DFT results

formula; case; theory; remark; Et − Ev (+1/0), a-La₂O₃ [eV]
an O vacancy near the interface of amorphous La2O3 on amorphous HfO2; 5.4 Å into the amorphous HfO2 from interface 1, at a site bonded to 3 Hf; DFT (r2SCAN); "one site in one model; a metastable level in HSE06; the glass itself may hold the carrier; not converged with the cell's size; the same calculation in HSE06 missed its lab check"; 2.93